Within r2SCAN+D3(BJ), Mo2ReS4Se2 in No. 8 is found to have a length of lattice vector a of 12.59 Å, a b-axis length of 3.238 Å, a unit-cell edge length c of 9.667 Å, a crystal density of 6.531 g cm⁻³, a mean nearest-neighbour distance of 2.414 Å and an angle between the a and c axes of the conventional cell of 121.0 °.
Within BLYP, LaInOSe2 in No. 129 is found to have a calculated smallest direct gap of 1.005 eV.
Gold-site iron (Fe_Au) in Ni4AuS8 in No. 216 (sublattice concentration 1/4) was studied in r²SCAN, where its substitution energy equals -1.05 eV.
A neutral zirconium vacancy defect (Vac_Zr) in Mg3ZrIr4 in No. 229 (32-atom cell, chemical potentials of the pure elements) was studied in GGA-PBEsol, where its defect formation energy equals 5.73 eV.
InGa2Al2P5 in No. 119 was studied in r²SCAN, where its length of lattice vector a equals 3.921 Å and its unit-cell edge length c equals 27.85 Å.
The (110) surface of Ca4O3F2 in No. 12 (12.6 Å thin film) was studied in HSE03 (remark: doubtful: it includes the strain energy of another functional's geometry), where its surface energy equals 1.47 J m-2.
magnesium heptaboride in No. 74 was studied in HSE (remark: doubtful: it includes the strain energy of another functional's geometry), where its formation energy equals -0.15 eV/atom.
A (100) film of Cd3Zn2S5 (about 8 Å thick ({110} on the underlying cubic axes), with Te for the outermost S) was studied in GGA-PBEsol, where its conduction band minimum below the vacuum level equals 3.69 eV.
Within PET-OMat-S (machine-learned potential), a neutral antimony-on-hafnium antisite (Sb_Hf) in Ca2HfZrSb4 in No. 10 (32-atom cell, chemical potentials of the pure elements) is found to have a defect formation energy of 1.85 eV.
CrMn2Ni in No. 225 was studied in BEEF-vdW (remark: doubtful), where its DOS within ~0.4 eV of E_F equals 1.088 states/eV per atom, its DOS spin polarization near E_F equals -36.83 % and its largest atomic spin magnetic moment equals 2.547 μ_B.
Within r²SCAN, the (010) surface of ZrNbSi in No. 62 (5.4 Å thin film) is found to have a surface energy of 2.48 J m-2.
Tellurium-site selenium (Se_Te) (next to 1 Bi and 5 Sn) in Sn4BiTe5 in No. 87 (sublattice concentration 1/15) was studied in GGA-PBEsol, where its DOS within ~0.4 eV of E_F equals 0.381 states/eV per atom.